When CsPO3 (Pnma) is calculated with DFT-r2SCAN, the magnetic moment is 0.00 Bohr magnetons per atom.